Calculations on Sc3Hf5P8 in R-3m with DFT (r2SCAN) yield a DOS at the Fermi level (SOC included) of 0.36 per eV per atom and a cohesive energy including spin-orbit coupling of 5.85 eV per atom.